Calculated properties

At the r²SCAN level, C54 TiSi2(100) with a flat, clean surface (primitive surface cell, with a the shortest axis and c the longest) (remark: not checked against measurements) shows a probability of electron reflection into another band of 0.36.
At the r²SCAN level, the fcc Cu(100)-(1×1)-H surface (one adatom per cell) (primitive surface cell) (remark: not checked against measurements; the layer's order was imposed; the layer has no moiré or disorder to scatter from) shows a probability of electron reflection into another band of 0.00.
According to r²SCAN, Al-terminated D513 Pd2Al3(0001) with a flat, clean surface (cut with its top layer 1.02 Å above the next (Pd) layer, primitive surface cell) (remark: not checked against measurements) has a probability of electron reflection into another band of 0.12.
According to r²SCAN, bare, step-free Os₂Al₃-type Ru₂Al₃(001) surface with Al as the terminating layer (cut with its top layer 1.26 Å above the next (Ru) layer, primitive surface cell) (remark: not checked against measurements) has a probability of electron reflection into another band of 0.00.
According to r²SCAN, Pmmn Cu3Al(100) with a flat, clean surface (primitive surface cell, with the a axis shorter than b) (remark: not checked against measurements) has a probability of electron reflection into another band of 0.13.
At the r²SCAN level, bare, step-free MnP-type RhSi(001) surface with Si as the terminating layer (cut with its top layer 0.73 Å above the next (Si) layer, primitive surface cell) (remark: not checked against measurements) shows a probability of electron reflection into another band of 0.06.
According to r²SCAN, MoSi₂(001)-Si (C11b), flat clean surface (cut with its top layer 1.29 Å above the next (Mo) layer, primitive surface cell) (remark: not checked against measurements) has a probability of electron reflection into another band of 0.00.
According to r²SCAN, Si-terminated fluorite NiSi2(100) with a flat, clean surface (primitive surface cell) (remark: not checked against measurements) has a probability of electron reflection into another band of 0.06.
According to r²SCAN, flat, adsorbate-free fcc Ir(322) surface (primitive surface cell) (remark: not checked against measurements) has a probability of electron reflection into another band of 0.41.
According to r²SCAN, Al-terminated L12 Al3Sc(211) with a flat, clean surface (primitive surface cell) (remark: not checked against measurements) has a probability of electron reflection into another band of 0.34.
At the r²SCAN level, bare, step-free CsCl-type RhAl(111) surface with Al as the terminating layer (primitive surface cell) (remark: not checked against measurements) shows a probability of electron reflection into another band of 0.03.